DFT results

[r2SCAN+rVV10] free-standing ZrO2 slab (parent phase: antipolar orthorhombic Pbca, orientation: (211), cation layers: 5), hkl for a 10.1 × 5.3 × 5.1 Å cell, ε_biax = -3%, bare (remark: not checked against measurements): in-plane stress along the cell's 7.10 Å edge (of the equally strained bulk crystal, positive if tensile) = -13.71 GPa, in-plane stress perpendicular to the cell's 7.10 Å edge (of the equally strained bulk crystal, positive if tensile) = -13.99 GPa, in-plane shear stress magnitude along the cell's 7.10 Å edge (of the equally strained bulk crystal) = 1.34 GPa, surface stress along the cell's 7.10 Å edge (positive if tensile) = 4.19 N/m, surface stress perpendicular to the cell's 7.10 Å edge (positive if tensile) = 8.10 N/m, magnitude of the shear surface stress along the cell's 7.10 Å edge = 0.81 N/m